[optB88-vdW//rev-vdW-DF2] reaction Al(hfac)(CH3)2* → Al(hfac)(CH3)* + CH3* on Rh(111), hfac: hexafluoroacetylacetonate (remark: the same calculation in rev-vdW-DF2 missed its lab check; the barrier may be far too high, as the path may not begin at the reactant's lowest pose; the path may not begin at the reactant's pose): TS energy vs. gas-phase reactant = -2.27 eV
[r2SCAN+rVV10//rev-vdW-DF2] reaction Ru(C6H6)(chd)* → Ru(chd)* + C6H6* on Ru(0001) precovered with 1.3 chd per nm², 1.59 nm² cell, chd: 1,3-cyclohexadiene (remark: the same calculation in rev-vdW-DF2 missed its lab check on clean surfaces' barriers; the search may have missed a lower arrangement of the layer; the path may rise further; any barrier to entering the layer is left out; only an estimate, as no saddle converged): TS energy vs. gas-phase reactant = -0.65 eV
[r2SCAN+rVV10//rev-vdW-DF2] NH3* → NH2* + H* on ethylbenzene-precovered Mo(110) (1.7 molecules/nm²), 1.75 nm² cell, PhEt: ethylbenzene (remark: the same calculation in rev-vdW-DF2 missed its lab check on clean surfaces' barriers; the search may have missed a lower arrangement of the layer; any barrier to entering the layer is left out): TS energy vs. gas-phase reactant = -0.22 eV
[r2SCAN+rVV10//rev-vdW-DF2] elementary reaction SiH4* → SiH3* + H* on the Si-terminated (111) surface of C54-phase TiSi2 at a preadsorbed Cl coverage of 7.3 nm⁻², lateral cell area: 1.36 nm² (remark: the same calculation in rev-vdW-DF2 missed its lab check on clean surfaces' barriers; the layer has a lower arrangement that the search missed; the surface itself rearranges; counts from the reactant's rearranged layer; the top may be too high, as its layer is in a higher form than the reactant's; may include a further rebuilding of the surface; any barrier to entering the layer is left out): TS energy vs. gas-phase reactant = 0.34 eV
[rev-vdW-DF2] hydrogen loss from adsorbed NH3 (NH3* → NH2* + H*) on the Ir(111) slab carrying 1.9 preadsorbed C5H4Me groups per nm², lateral cell area: 1.61 nm² (remark: this method missed its lab check on clean surfaces' barriers; any barrier to entering the layer is left out): TS energy vs. gas-phase reactant = 0.20 eV
[rev-vdW-DF2] the reaction SiCl2I2* → SiCl2I* + I* on Si-terminated tetragonal MoSi2(112) (remark: this method missed its lab check): TS energy vs. gas-phase reactant = -0.80 eV